Simulation summary

crystal	case	theory	remark	average Bader charge on the bonded Ge neighbours prior to recoil [e]
Si0.5Ge0.5(100)-(2×1), with one H on each dimer atom, then modified (H replaced by Cl: 6.5 per nm²)	recoil ejection of Cl from the surface, kick along the outward normal to the Cl atom, which has 1 Cl-Ge bond to the surface and is outermost, 1.22 nm² cell at 0 K	r2SCAN	Bader's method divides the host's own bonds unreliably	0.40